First-principles data

crystal, space group, system, method, remark, result
monoclinic ZrO2, P21/c, "Cl on O's site next to Mg on Zr's site, charge -2, spin 1/2, on the O site with 3 Zr at a mean 2.09 Å, about C1 symmetry", r²SCAN on HSE06 geometries, -, total chlorine spin population 0.01 electrons; total magnesium spin population 0.00 electrons; total oxygen spin population 0.28 electrons; total zirconium spin population 0.70 electrons
diamond cubic Si, -, "Se_{Si}–Cl_{i}, charge 0, spin 1/2, about Cs symmetry", DD-PBE0 on HSE06 geometries, probably depends on the cell's size; sensitive to the k-mesh, total chlorine spin population 0.02 electrons; total selenium spin population 0.04 electrons; total silicon spin population 0.95 electrons